Calculations on an O atom (bonded to 1 In and 2 Ga at 1.83 to 2.14 Å) in InGaZnO₄ in a low-density amorphous state at 5.53 g/cm³ (pristine structure from quench run 6) with r²SCAN (remark: such values missed their lab check; a learned potential made the glass) yield a quadrupole coupling C_Q of ¹⁷O of 5.12 MHz and a field-gradient asymmetry η of 0.47.